{"formula": "Sr2NiH5", "sg": "I4mm", "case": "(100) surface, 10.3 Å film", "xc": "r2SCAN", "distance between the top and bottom atomic planes of the slab [Å]": 9.793, "separation of the closest pair of atoms [Å]": 1.568}
{"formula": "EuPtGe3", "sg": "#107", "xc": "PBEsol+SOC", "remark": "doubtful", "density of electronic states g(E) within roughly 0.2 eV on either side of the Fermi level [states/eV per atom]": 0.846}
{"formula": "Mg2Si", "sg": "P-62m", "xc": "PBEsol", "a-axis lattice constant [Å]": 7.015, "c [Å]": 4.083}
{"formula": "MgZnCdS2Se", "sg": "#9", "xc": "SCAN0", "computed Eg [eV]": 4.0}
{"formula": "CaBiO3 (010) surface", "sg": "#14", "case": "t_film = 6.0 Å", "xc": "TM", "computed lowest direct bandgap [eV]": 1.462}
{"formula": "Rb3Tl3Cl2Br4", "sg": "#8", "xc": "LDA", "remark": "doubtful", "hole effective mass (harmonic mean over directions) [m_0]": 1.957}
{"formula": "La3Ag2Zn", "sg": "#123", "xc": "r2SCAN+SOC", "density of electronic states g(E) within roughly 0.2 eV on either side of the Fermi level [states/eV per atom]": 0.854}
{"formula": "In6GaP5As2", "sg": "#8", "case": "arsenic-site antimony (Sb_As) (site 1 of 2), site fraction 1/6", "xc": "HSE06", "remark": "doubtful: it includes the strain energy of another functional's geometry", "ΔE_sub [eV]": 0.7}
{"formula": "CaMn4Al8", "sg": "#139", "case": "manganese-site nickel (Ni_Mn), Ni doping level: 25%", "xc": "rMS-RPBEl", "density of electronic states g(E) within roughly 0.4 eV on either side of the Fermi level [states/eV per atom]": 0.503, "degree of spin polarisation around EF [%]": -35.97, "total magnetic moment per cell [μB]": 8.318, "maximum local spin moment [μB]": 2.940}
{"formula": "SrMgGaGe2 (100) surface", "sg": "#119", "case": "t_film = 8.6 Å", "xc": "PET-MAD-S 1.6 (machine-learned potential)", "specific surface energy [J/m^2]": 0.8}
{"formula": "Rb4Li4SeSTe2", "sg": "#107", "xc": "PBEsol", "crystallographic density Dx [g/cm³]": 3.649, "average distance from each atom to its closest neighbor [Å]": 2.921, "a-axis lattice constant [Å]": 6.620, "c [Å]": 15.28, "mean Se–neighbor distance (4 nearest neighbors) [Å]": 2.749, "mean S–neighbor distance (4 nearest neighbors) [Å]": 2.583}
{"formula": "ScAlGe", "sg": "#129", "case": "scandium-site tantalum (Ta_Sc), site fraction 1/8", "xc": "HSE06", "density of electronic states g(E) within roughly 0.4 eV on either side of the Fermi level [states/eV per atom]": 0.351}
{"formula": "Ti5NbRu6", "sg": "#71", "xc": "r2SCAN", "average volume per atom [Å³ per atom]": 15}
{"formula": "Ti2Co4Al3", "sg": "#164", "case": "neutral cobalt vacancy (V_Co) (14-fold site), 36-atom supercell", "xc": "PBEsol", "density of electronic states g(E) within roughly 0.4 eV on either side of the Fermi level [states/eV per atom]": 0.573, "total magnetic moment per cell [μB]": 0.000, "maximum local spin moment [μB]": 0.000}
{"formula": "Pb3Sn2SeTe4 (100) surface", "sg": "#139", "case": "t_film = 8.9 Å", "xc": "r2SCAN+SOC", "remark": "doubtful: it includes the strain energy of another functional's geometry", "specific surface energy [J/m^2]": 0.2}
{"formula": "Sc2BiO2 (101) surface", "sg": "#139", "case": "t_film = 10.5 Å", "xc": "LDA", "remark": "doubtful", "density of electronic states g(E) within roughly 0.2 eV on either side of the Fermi level [states/eV per atom]": 0.108}
{"formula": "SbSe2", "sg": "#12", "case": "sheet, 1-layer-thick film", "xc": "rMGGAC", "electron affinity [eV]": 3.7}
{"formula": "Pb4Hf3TiO12", "sg": "#6", "case": "lead-site tin (Sn_Pb) (site 3 of 3), site fraction 1/8", "xc": "PET-OMat-S (machine-learned potential)", "ΔE_sub [eV]": 0.1}
{"formula": "ScIr2Ga4 (0001) surface", "sg": "#166", "case": "t_film = 20.7 Å", "xc": "r2SCAN", "density of electronic states g(E) within roughly 0.2 eV on either side of the Fermi level [states/eV per atom]": 0.465}
{"formula": "CoPtCu2", "sg": "#139", "xc": "EAM (force field)", "incompressibility [GPa]": 178}
{"formula": "YScPd", "sg": "#157", "case": "neutral scandium-on-yttrium antisite defect (Sc_Y), relative to the pure elements, supercell of 27 atoms", "xc": "PBEsol", "defect formation enthalpy ΔHf [eV]": 0.2}
{"formula": "Cd3Zn2S5", "sg": "C2", "xc": "HISS", "computed Eg [eV]": 2.9}
{"formula": "Nb5Pd2 (100) surface", "sg": "#139", "case": "t_film = 6.6 Å", "xc": "r2SCAN+SOC", "remark": "doubtful: it includes the strain energy of another functional's geometry", "specific surface energy [J/m^2]": 2.6}
{"formula": "La2Ni4AlP3", "sg": "P-4m2", "case": "neutral Al-on-P antisite (4-fold site), 30-atom cell", "xc": "PBEsol", "density of electronic states g(E) within roughly 0.4 eV on either side of the Fermi level [states/eV per atom]": 0.592}